DFT results

L10 PtPd by PBE -> density of states within about 0.2 eV of the Fermi level 1.806 states/eV per atom, mean Fermi velocity 3.344 10⁵ m/s
CdAl3 in P-6m2 by r²SCAN (remark: without LO-TO splitting) -> highest zone-center phonon 321 cm-1
InGaO3 in Cm by LDA -> theoretical band gap 1.39 eV [observed: InGaO3 (β-Ga2O3 type, C2/m): band gap = 3.3 eV (approximate)]
CuBiOTe in P4/nmm, (001) plane strained biaxially by +1% by LDA -> density of states within about 0.2 eV of the Fermi level 0.102 states/eV per atom
ordered MoSe1.75Te0.25 in Pm, (001)-plane biaxial strain: +4.5%, cell clamped out of plane by GFN1-xTB (tight binding) (remark: doubtful: it relaxed to a cell whose proportions differ from the given one's by over 8%) -> electron effective mass 0.96 m_e
Ca4HfN4 in P-1 by r²SCAN -> lattice constant a 6.105 Å, lattice constant b 6.109 Å, lattice constant c 9.268 Å, density 4.323 g/cm³, mean distance to the nearest neighbour 2.225 Å, shortest distance from N to its first shell of neighbours 2.044 Å
NbW4MoC6 in P-6m2 by PBEsol -> lattice constant a 2.917 Å, lattice constant c 17.01 Å, density 13.20 g/cm³, mean distance to the nearest neighbour 2.187 Å, shortest distance from W to its first shell of neighbours 2.164 Å, longest distance from W to its first shell of neighbours 2.210 Å
CoNiSi2 in P4mm by PET-OMat-S (machine-learned potential) -> volume 11.5 Å³/atom
ordered TaAs0.5P0.5 in Imm2, +4.5% strain along the [010] axis, no transverse cell relaxation by MACE-MPA-0 (machine-learned potential) -> energy relative to the unstrained cell 34.57 meV/atom, uniaxial stress, positive in tension 14.54 GPa
BaSrIn4P4 in P-3m1 by PBE -> theoretical band gap 0.00 eV
CrFeB8 in C2/m by PBE -> density of states within about 0.2 eV of the Fermi level 0.117 states/eV per atom
AuBiO2 in P4mm by PBE -> volume 16.5 Å³/atom
In4Se3S in P3m1 by r²SCAN+D3(BJ) -> volume 28.7 Å³/atom
normal spinel magnesium orthostannate by AM05 -> theoretical smallest direct gap 1.842 eV
Ba2HfZrSe6 in P-3m1 by PET-MAD-S 1.6 (machine-learned potential) -> lowest optical phonon at the zone centre (negative if imaginary) -43.58 cm⁻¹
AgSc2S4 in I4/mmm by PET-OMat-S (machine-learned potential) (remark: without LO-TO splitting) -> highest zone-center phonon 395 cm-1
Ca6N2SbAs in Fm-3m, (110) plane strained biaxially by +1.2% by PBE -> density 3.376 g/cm³, mean distance to the nearest neighbour 2.619 Å, shortest distance from As to its first shell of neighbours 3.395 Å, longest distance from As to its first shell of neighbours 3.452 Å, strain normal to the (110) plane -0.479 %
ordered Cd0.5Zn0.5Se in R3m by PBEsol -> volume 25.1 Å³/atom
CSi5 in I-4m2 by PBE -> density of states within about 0.2 eV of the Fermi level 0.057 states/eV per atom
cubic perovskite lanthanum aluminate, +3% strain along the [110] axis, no transverse cell relaxation by WC -> hole mass (harmonic mean over directions) 0.938 m_e
Pd8In3Sn in P-6m2, 4 GPa by PBE -> volume 16.7 Å³/atom
TiRuO4 in P21/c, +1% biaxial strain in the (010) plane by MACE-MPA-0 (machine-learned potential) -> energy relative to the unstrained cell 2.439 meV/atom, mean in-plane stress, positive in tension 3.858 GPa
fluorite-type PtGa2 in Fm-3m by PBE -> density of states within about 0.2 eV of the Fermi level 0.413 states/eV per atom, mean Fermi velocity 9.877 10⁵ m/s, shear modulus (Hill average) 22.37 GPa, Young's modulus (Hill average) 62.86 GPa, elastic constant C11 132.4 GPa, elastic constant C12 99.57 GPa
Zr4AlN3 in P63/mmc, 7.5 GPa by PBEsol -> change in volume -3.551 %
ordered Ga0.2Al0.8As in R3m, (11-20) plane strained biaxially by -1% by PBEsol -> strain normal to the (11-20) plane 0.652 %
InGaAl2N4 in Pm, uniaxial [100] strain of +1.5% by PET-OMAD-S+D3(BJ) (machine-learned potential) -> volume 11.8 Å³/atom
WTe2 (tungsten ditelluride), two-dimensional (2D) nanosheet by HSE06@PBE -> theoretical band gap 1.72 eV
CaHBO3 in P21/c, +2% biaxial strain in the (001) plane, other dimensions held by PBE (remark: doubtful) -> hole mass (harmonic mean over directions) 3.211 m_e
LaNi2Si in R-3m, shear strain of +3.38% between the [0001] and [11-20] directions by CHGNet 0.3.0 (machine-learned potential) -> energy relative to the unstrained cell 0.554 meV/atom, shear stress 0.345 GPa
ScAlBN3 in P-3m1 by rVV10 -> density of states within about 0.4 eV of the Fermi level 0.401 states/eV per atom
YAlO3 in R3 by PBEsol -> theoretical smallest direct gap 4.154 eV
Ge5Si9 in R3m by HSE06 -> theoretical smallest direct gap 1.547 eV